Computed values

[ωB97M-V/SMD//B3LYP-D4] Si-Si scission by OH⁻(aq) (Si model cluster: SiH(SiH₃)₂-SiH₃), 1 extra explicit H2O, 1 M etchant, associative mechanism (remark: this method missed its lab check; with so few waters the separated reactants lie too high, so the etchant seems too reactive): ΔG_PC relative to isolated reactants (T = 25 °C) = -70.9 kJ/mol